Computed values

Cd₃MnS₂Se₂ in C2/m was studied in PBEsol+DMFT, where its largest lasting magnetic moment of any d shell in the paramagnetic regime equals 4.476 Bohr magnetons and its maximum instantaneous local moment of a d shell equals 4.521 Bohr magnetons. Within PBEsol+DMFT, TaMn₂Ga intermetallic in Fm3̄m is found to have a largest lasting magnetic moment of any d shell in the paramagnetic regime of 0.951 Bohr magnetons and a maximum instantaneous local moment of a d shell of 2.114 Bohr magnetons. Within PBEsol+DMFT, a neutral Y vacancy in YFe3Ni2 in P6/mmm (36-atom cell) is found to have a largest lasting magnetic moment of any d shell in the paramagnetic regime of 2.138 Bohr magnetons and a maximum instantaneous local moment of a d shell of 2.535 Bohr magnetons. Within PBEsol+DMFT, TiNi₂ intermetallic in Fmmm is found to have a largest lasting magnetic moment of any d shell in the paramagnetic regime of 0.114 Bohr magnetons, a maximum instantaneous local moment of a d shell of 1.615 Bohr magnetons and a quasiparticle mass enhancement 1/Z of 1.314. The point defect Zr_Nb in lithium lanthanum niobium oxide (Li₃LaNb₄O₁₂) in Im3̄ (1/8 substitution) was studied in PBEsol+DMFT, where its largest lasting magnetic moment of any d shell in the paramagnetic regime equals 0.138 Bohr magnetons and its maximum instantaneous local moment of a d shell equals 1.418 Bohr magnetons. Within PBEsol+DMFT, the (101̄0) surface of FePt₅ intermetallic in P6̄2m (8.2 Å thick film) is found to have a largest lasting magnetic moment of any d shell in the paramagnetic regime of 2.949 Bohr magnetons and a maximum instantaneous local moment of a d shell of 3.083 Bohr magnetons. The (100) surface of Fe2PtNi in I4/mmm (5.5 Å film) was studied in PBEsol+DMFT, where its largest lasting magnetic moment of any d shell in the paramagnetic regime equals 2.839 Bohr magnetons and its maximum instantaneous local moment of a d shell equals 2.959 Bohr magnetons. The (100) surface of silver copper indium selenide (Ag₂CuInSe₄) in I4̄2m (3.6 Å thick film) was studied in PBEsol+DMFT, where its largest lasting magnetic moment of any d shell in the paramagnetic regime equals 0.019 Bohr magnetons and its maximum instantaneous local moment of a d shell equals 0.507 Bohr magnetons. Within PBEsol+DMFT, ordered AgFeRh₄Al₁.₅Ga₀.₅ in I4/mmm is found to have a largest lasting magnetic moment of any d shell in the paramagnetic regime of 2.968 Bohr magnetons and a maximum instantaneous local moment of a d shell of 3.108 Bohr magnetons. Within PBEsol+DMFT, Fe₅Co₃Pd₂ intermetallic in P4/mmm is found to have a largest lasting magnetic moment of any d shell in the paramagnetic regime of 2.763 Bohr magnetons and a maximum instantaneous local moment of a d shell of 2.907 Bohr magnetons. Within PBEsol+DMFT, MnFe₃Ni intermetallic in R3m is found to have a largest lasting magnetic moment of any d shell in the paramagnetic regime of 0.872 Bohr magnetons, a maximum instantaneous local moment of a d shell of 2.177 Bohr magnetons and a quasiparticle mass enhancement 1/Z of 1.954. A (0001) film of Ba2NiF6 (about 9 Å thick (on the ordered crystal's own axes), with Sr for the outermost Ba) was studied in PBEsol+DMFT, where its largest lasting magnetic moment of any d shell in the paramagnetic regime equals 1.924 Bohr magnetons and its maximum instantaneous local moment of a d shell equals 1.943 Bohr magnetons. A neutral Ge vacancy in Ti3Ni3Ge2Si in P-62m (27-atom cell) was studied in PBEsol+DMFT, where its largest lasting magnetic moment of any d shell in the paramagnetic regime equals 0.193 Bohr magnetons and its maximum instantaneous local moment of a d shell equals 1.641 Bohr magnetons. The (101̄0) surface of manganese aluminum oxide (Mn₂AlO₆) in P3̄1m (12.2 Å thick film) was studied in PBEsol+DMFT, where its largest lasting magnetic moment of any d shell in the paramagnetic regime equals 2.846 Bohr magnetons and its maximum instantaneous local moment of a d shell equals 3.076 Bohr magnetons. The neutral point defect Mn_Ga in MnFeGa intermetallic in I4mm (27 atoms/cell) was studied in PBEsol+DMFT, where its largest lasting magnetic moment of any d shell in the paramagnetic regime equals 2.781 Bohr magnetons and its maximum instantaneous local moment of a d shell equals 3.119 Bohr magnetons. Within PBEsol+DMFT, the neutral point defect V_Na in NaMnSi₂O₆ clinopyroxene (40 atoms/cell) is found to have a largest lasting magnetic moment of any d shell in the paramagnetic regime of 3.910 Bohr magnetons and a maximum instantaneous local moment of a d shell of 3.986 Bohr magnetons. Cs2RhF4Cl2 in I4/mmm was studied in PBEsol+DMFT, where its largest lasting magnetic moment of any d shell in the paramagnetic regime equals 0.827 Bohr magnetons and its maximum instantaneous local moment of a d shell equals 1.358 Bohr magnetons. Within PBEsol+DMFT, the (0001) surface of Fe₆Co intermetallic in R3̄m (5.7 Å thick film) is found to have a largest lasting magnetic moment of any d shell in the paramagnetic regime of 2.619 Bohr magnetons and a maximum instantaneous local moment of a d shell of 2.813 Bohr magnetons. Within PBEsol+DMFT, the neutral point defect v_Ga in V₆RhGa intermetallic in Pm3̄ (32 atoms/cell) is found to have a largest lasting magnetic moment of any d shell in the paramagnetic regime of 0.290 Bohr magnetons and a maximum instantaneous local moment of a d shell of 1.932 Bohr magnetons. The (110) surface of TiFeCoGa intermetallic in F4̄3m (4.1 Å thick film) was studied in PBEsol+DMFT, where its largest lasting magnetic moment of any d shell in the paramagnetic regime equals 1.030 Bohr magnetons, its maximum instantaneous local moment of a d shell equals 1.992 Bohr magnetons and its quasiparticle mass enhancement 1/Z equals 2.021. Within PBEsol+DMFT, the (110) surface of CrMn2Ga in P4/mmm (8.0 Å film) is found to have a largest lasting magnetic moment of any d shell in the paramagnetic regime of 4.615 Bohr magnetons and a maximum instantaneous local moment of a d shell of 4.663 Bohr magnetons. The point defect Fe_Co in cobalt sulfide (CoS) in P3̄m1 (1/18 substitution) was studied in PBEsol+DMFT, where its largest lasting magnetic moment of any d shell in the paramagnetic regime equals 0.697 Bohr magnetons and its maximum instantaneous local moment of a d shell equals 1.772 Bohr magnetons. Within PBEsol+DMFT, manganese silicide (Mn₅Si) in P4/mmm is found to have a largest lasting magnetic moment of any d shell in the paramagnetic regime of 1.376 Bohr magnetons, a maximum instantaneous local moment of a d shell of 2.348 Bohr magnetons and a quasiparticle mass enhancement 1/Z of 2.250. Within PBEsol+DMFT, Mn₂CoAl₃ intermetallic in P4/mmm is found to have a largest lasting magnetic moment of any d shell in the paramagnetic regime of 2.229 Bohr magnetons and a maximum instantaneous local moment of a d shell of 2.736 Bohr magnetons.